Computed values

According to DFT (PBEsol), a (100) film of SrTeO4 (about 8 Å thick) has a valence band maximum below the vacuum level of 6.53 eV.

At the DFT (r2SCAN) level, the (11-20) surface plane of rhombohedral CsErS₂ [R-3m, No. 166] (film 4.0 angstroms in thickness) shows a valence band maximum below the vacuum level of 5.27 eV.

At the PBEsol+D3(BJ) level, the (001) surface plane of orthorhombic BaCaSn [Pnma, No. 62] (film 14.3 angstroms in thickness) shows a valence band maximum below the vacuum level of 1.51 eV.

According to HISS+SOC, the (11-20) surface plane of rhombohedral Ga₃Al₂P₃Sb₂ [R3m, No. 160] (film 4.0 angstroms in thickness) (remark: doubtful: this k-mesh is coarse for a metal) has a valence band maximum below the vacuum level of 6.05 eV.

According to DFT (r2SCAN), the (010) surface of Pb2Cd2S3Te [Cm] (6.1 Å film) has a valence band maximum below the vacuum level of 5.25 eV.

At the hybrid DFT (HSE06) level, the (11-20) surface plane of rhombohedral CdS [R3m, No. 160] (film 4.1 angstroms in thickness) shows a valence band maximum below the vacuum level of 6.72 eV. When CdS (P63mc) is measured, the ionisation energy is 7.21 eV.

According to DFT (r2SCAN), the (001) surface plane of monoclinic K₂VBr₆ [C2/m, No. 12] (film 17.8 angstroms in thickness) has a valence band maximum below the vacuum level of 6.09 eV.

At the r²SCAN+rVV10 level, the (11-20) surface plane of rhombohedral NiCuF₆ [R-3, No. 148] (film 7.3 angstroms in thickness) (remark: doubtful) shows a valence band maximum below the vacuum level of 9.08 eV.

According to rev-vdW-DF2, a 2D form of monoclinic HfZrSSe₃ [Cm, No. 8] (1-layer) has a valence band maximum below the vacuum level of 5.86 eV.

According to DFT (PBEsol), the (010) surface plane of monoclinic Cd₄HgSeTe₄ [Cm, No. 8] (film 9.1 angstroms in thickness) has a valence band maximum below the vacuum level of 5.27 eV.

According to HISS, the (010) surface plane of monoclinic CsTlTeSe₂ [C2/m, No. 12] (film 8.1 angstroms in thickness) has a valence band maximum below the vacuum level of 4.29 eV.

At the rev-vdW-DF2 level, the (100) surface of TeSe5 [C2] (21.1 Å film) shows a valence band maximum below the vacuum level of 5.64 eV.

At the r²SCAN+D3(BJ) level, a sheet of YInI6 shows a valence band maximum below the vacuum level of 6.85 eV.

According to r²SCAN+D3(BJ)-ATM, a 2D form of orthorhombic ScOBr [Pmmn, No. 59] (1-layer) has a valence band maximum below the vacuum level of 7.61 eV.

According to hybrid DFT (HSE06), the (100) surface plane of orthorhombic MgGaNO [Pca2₁, No. 29] (film 14.0 angstroms in thickness) has a valence band maximum below the vacuum level of 5.67 eV.

At the hybrid DFT (HSE06) level, the (10-10) surface plane of trigonal Ca₂PbBr₆ [P-31m, No. 162] (film 18.9 angstroms in thickness) shows a valence band maximum below the vacuum level of 6.97 eV.

According to hybrid DFT (HSE06), the (110) surface plane of tetragonal Sr₃CaS₄ [P4/mmm, No. 123] (film 11.8 angstroms in thickness) has a valence band maximum below the vacuum level of 5.19 eV.

According to DFT (r2SCAN), the (010) surface plane of monoclinic Ag₂AuGaF₆ [C2/m, No. 12] (film 12.8 angstroms in thickness) has a valence band maximum below the vacuum level of 6.62 eV.

At the DFT (PBEsol) level, the (110) surface plane of chalcopyrite ZnSiSb₂ (film 12.8 angstroms in thickness) shows a valence band maximum below the vacuum level of 4.64 eV.

At the r²SCAN+D3(BJ)-ATM level, the (001) surface plane of orthorhombic MgSi₂O₅ [Cmcm, No. 63] (film 19.2 angstroms in thickness) shows a valence band maximum below the vacuum level of 7.60 eV.

According to N12-SX, the (10-11) surface plane of rhombohedral Nb₂O₃ [R-3, No. 148] (film 12.5 angstroms in thickness) has a valence band maximum below the vacuum level of 4.79 eV.

According to DFT (LDA), a 2D form of monoclinic Sb₂AsS₂ [C2/m, No. 12] (N = 2 layers) has a valence band maximum below the vacuum level of 4.55 eV.

At the DFT (r2SCAN) level, the (001) surface plane of monoclinic CuMnBiSe₃ [P2₁/m, No. 11] (film 16.5 angstroms in thickness) (remark: not the ground state) shows a valence band maximum below the vacuum level of 5.25 eV.

According to hybrid DFT (HSE06), the (110) surface plane of orthorhombic YNbIr₂Sb₂ [Pmn2₁, No. 31] (film 8.0 angstroms in thickness) has a valence band maximum below the vacuum level of 4.00 eV.

At the TASK level, a 2D form of monoclinic ScTaO₄ [P2/m, No. 10] (N = 3 layers) shows a valence band maximum below the vacuum level of 8.33 eV.

At the r²SCAN+rVV10+SOC level, the (100) surface of Ba2MgS2I2 [I4/mmm] (7.4 Å film) shows a valence band maximum below the vacuum level of 4.40 eV.

According to r²SCAN+D4, the (11-20) surface plane of hexagonal LiBeAs [P6₃mc, No. 186] (film 5.8 angstroms in thickness) has a valence band maximum below the vacuum level of 4.63 eV.

According to DFT (PBEsol), the (10-10) surface plane of trigonal LiGaPb₂O₆ [P-31m, No. 162] (film 18.7 angstroms in thickness) has a valence band maximum below the vacuum level of 6.39 eV.

At the N12 level, the (11-20) surface plane of rhombohedral KLiTlSb [R3m, No. 160] (film 9.4 angstroms in thickness) shows a valence band maximum below the vacuum level of 3.03 eV.

According to DFT (r2SCAN), the (010) surface plane of monoclinic InGa₂Al₂Sb₅ [Cm, No. 8] (film 6.6 angstroms in thickness) has a valence band maximum below the vacuum level of 4.96 eV.

At the r²SCAN+D3(BJ) level, the (110) surface plane of cubic Fr₃IrF₆ [Fm-3m, No. 225] (film 10.2 angstroms in thickness) shows a valence band maximum below the vacuum level of 3.72 eV.

According to hybrid DFT (HSE06), the (11-20) surface plane of trigonal Cs₂FeF₆ [P-3m1, No. 164] (film 12.2 angstroms in thickness) has a valence band maximum below the vacuum level of 7.77 eV.